DFT results

transition-state theory on ωB97M-V//r2SCAN+rVV10 run on a-HfO2 with a surface OH coverage of 6.7 per nm², reaction OH* + Hhfac → hfac* + H2O (Hhfac = hexafluoroacetylacetone (enol)), at a gas pressure of 10 Pa, in a 1.19 nm² simulation cell (remark: not checked against measurements; one patch of a glass that a learned potential made; other bonds change too) finished: log10[k_des(product) (s⁻¹)] at 250 °C = 0.0
r2SCAN+rVV10 run on pristine (100) surface of TiN, H2 adsorbed on a full inhibitor layer of 1-hexyne (bound by BuCCH → C6H9* + ½ H2; 5.6 per nm²), 1.78 nm² supercell finished: change in the cell's dipole moment on adsorption (positive if its positive end points outward) = 0.04 e Å, ΔΦ = -0.04 eV, zero-point vibrational energy correction to E_ads = 0.14 eV, adsorption entropy ΔS_ads at 250 °C and 1 bar, harmonic approximation = -110 J/(mol K)
transition-state theory on r2SCAN+rVV10 run on a-SiO2 with a surface OH coverage of 4.1 per nm², reaction O-H* + TiI4 → O-TiI3* + HI at a full inhibitor layer of (dimethylamino)trimethylsilane (bound by SiMe3(NMe2) + H* → SiC3H9* + C2H7N; 2.8 per nm²), at a gas pressure of 10 Pa, in a 1.45 nm² simulation cell (remark: not checked against measurements; one patch of a glass that a learned potential made; the slab has a lower form; with estimated vibrations) finished: Arrhenius activation energy Ea with the adsorbed state as initial state, T = 400 °C = 2.31 eV, base-10 logarithm of the Arrhenius A factor for reaction from the adsorbed precursor state in s⁻¹ at 400 °C = 11.7, log10 of the first-order rate constant for reaction of the adsorbed species, in s⁻¹, at 400 °C = -5.7, lg(k_rev/s⁻¹), T = 400 °C = 7.4, decadic logarithm of the reaction probability per incident molecule at 400 °C = -20.6
optB88-vdW//r2SCAN+rVV10 run on clean W(110) surface, reaction Hf(NMe2)4 → C8H23HfN4* + H* (by C-H scission; Hf(NMe2)4 = tetrakis(dimethylamido)hafnium) at a full inhibitor layer of (dimethylamino)dimethyl(3,3,3-trifluoropropyl)silane (bound by SiMe2(C2H4CF3)(NMe2) → SiC6H13NF3* + CH3*; 1.3 per nm²), less one molecule per cell,, 1.48 nm² supercell (remark: not checked against measurements) finished: energy of the transition state with respect to the separated reactants = -2.07 eV, energy barrier with respect to the adsorbed state = 0.44 eV, ETS(inhibited) − ETS(uninhibited), each at its best site = 0.85 eV, reaction energy with the products still adsorbed, referenced to the separated reactants = -3.24 eV